Simulation summary

- Ba2SrS3 (barium strontium sulfide) [P-3m1, trigonal], mobile holes (h⁺): r2SCAN+SOC highest power factor over relaxation time (with a coefficient of at least 100 microvolt per K, 300 K) 18 ×10¹⁰ W/(m K² s)
- Li2C6H4O8S2·2H2O [P-1, triclinic], mobile holes (h⁺): r2SCAN+SOC (remark: The holes are so heavy that they may hop rather than move in bands, which the calculation assumes) highest power factor over relaxation time (300 K) 5.3 ×10¹⁰ W/(m K² s), highest power factor over relaxation time (600 K) 4.3 ×10¹⁰ W/(m K² s), highest power factor over relaxation time (900 K) 3.2 ×10¹⁰ W/(m K² s)